{"compound": "Mo", "space_group": "Im-3m", "system": "C_i–Cl_Mo defect pair, 108-atom host supercell, defects separated by 2.76 Å, no host atom adjacent to both, 5 molybdenum atoms next to the carbon", "method": "DFT (r2SCAN)", "remark": "not checked against measurements; the interaction reaches far, so further shells and periodic images may matter", "E_b (positive if bound) [eV]": 0.347}
{"compound": "Ru", "space_group": "P6₃/mmc", "system": "O_i–P_Ru defect pair, 96-atom host supercell, defects separated by 3.31 Å, no host atom adjacent to both, 4 ruthenium atoms next to the oxygen", "method": "DFT (r2SCAN)", "remark": "not checked against measurements", "E_b (positive if bound) [eV]": 0.075}